DFT results

* CdHg2Te3 (Imm2): DFT (PBEsol) a 4.618 Å, lattice parameter b 13.82 Å, c 6.488 Å, density ρ 7.192 g/cm^3, average nearest-neighbor distance 2.816 Å, shortest interatomic contact 2.814 Å
* rock-salt InN (Fm-3m), (110) surface, 9.8 Å film: DFT (PBE) DOS near E_F (about ±0.2 eV) 0.152 states/eV per atom
* NbW2CN2 (P-6m2), neutral vacancy on the W sublattice (V_W), 24-atom simulation cell, with respect to the elemental phases: PET-MAD-S 1.6 (machine-learned potential) energy of formation 1.06 eV
* Pb2SSe (R-3m), substitutional Al impurity at the Pb site (Al_Pb), substituted fraction x = 1/14: DFT (PBEsol) a 4.226 Å, c 20.54 Å, average distance from the impurity site to the 6 nearest atoms 2.564 Å, ΔV/V (per-atom volumes) -2.720 %
* trirutile Li2TiF6, neutral vacancy on the F sublattice (V_F) (site 2 of 2), supercell size: 36 atoms: DFT (PBE) net spin magnetic moment per cell 1 μ_B, largest atomic spin magnetic moment 0.306 μ_B
* NaLiTaNbO6 (R3): HSE06@PBE theoretical largest energy gap near the Fermi level 5.099 eV, theoretical gap between the highest occupied and lowest unoccupied levels 5.099 eV
* Ta3NbV2N6 (P321): DFT (PBE) (remark: doubtful: it includes the strain energy of another functional's geometry) E_mix (ref. TaNbN2 and TaVN2, both P321) 15.22 meV atom⁻¹
* Mg2Sc2InGaC4 (I-42m): DFT (PBE) harmonic mean of the directional hole effective masses 4.720 m_0
* InScAl2O6 (Cm): DFT (PBEsol) (remark: doubtful: it relaxed to a cell whose proportions differ from the given one's by over 8%) volume 10.8 Å³ per atom
* MgZn2As2P4 (P-42m), neutral vacancy on the Mg sublattice (V_Mg), supercell size: 36 atoms: r2SCAN meta-GGA mean outward relaxation of the nearest neighbours around the defect -0.136 Å, largest displacement magnitude among host-lattice atoms 0.866 Å
* GeO2, (101) slab, ca. 7 Å thick: PBE0@PBE theoretical smallest valence-to-conduction band gap at the same k-point 3.551 eV
* MgScGaO4 (R3m), (11-20)-oriented surface, thickness t = 4.9 Å: DFT (PBE) ionization potential (IP) 5.38 eV
* Ga3Al2Sb5 (R3m), (11-20)-oriented surface, thickness t = 8.8 Å: AM05 ionization potential (IP) 4.53 eV
* Sn4S5Se2Te (Cm), I substituting for Se, 1 in 4: AM05 (remark: doubtful: it includes the strain energy of another functional's geometry) substitution energy E_sub 0.04 eV
* Ti3CoPd2Ge3 (Amm2): DFT (PBEsol) volume 14.6 Å³ per atom
* TiVGe2 (Imm2), (100)-oriented surface, thickness t = 4.8 Å: DFT (PBE) workfunction 3.89 eV